r2SCAN+rVV10 predicts that InZnSbPo in R3m, No. 160 has a density of 6.48 g/cm³, an energy above competing phases of 54 meV/atom, a cohesive energy of 2.57 eV/atom and a states at Fermi level of 0.02 per eV per atom.

r2SCAN gives Sc3FeRu4 in P4/mmm a density of 7.98 g/cm³, an energy above competing phases of 53 meV/atom, a cohesive energy of 5.62 eV/atom and a states at Fermi level of 0.73 per eV per atom.

r2SCAN+U+rVV10 gives VAuCl₆ in P-1, No. 2 a density of 3.79 g/cm³ and an energy above competing phases of 22 meV/atom.

r2SCAN+U gives BaCoPtO4 in P-1 a density of 7.86 g/cm³ and an energy above competing phases of 104 meV/atom.